| Formula | Space group | Functional | Frequency of the lowest Γ-point optical mode (negative values denote imaginary frequencies) [cm⁻¹] |
|---|---|---|---|
| NbMo | Cmmm | MACE-MPA-0 (machine-learned potential) | 175.3 |
| Ni₄Co₃Mn₃ | P4mm | MACE-MPA-0 (machine-learned potential) | 67.01 |
| HfVSi₂ | Pmmm | PET-MAD-S 1.6 (machine-learned potential) | -140.3 |
| YbSi | Cmcm | DFT (PBEsol) | 83.69 |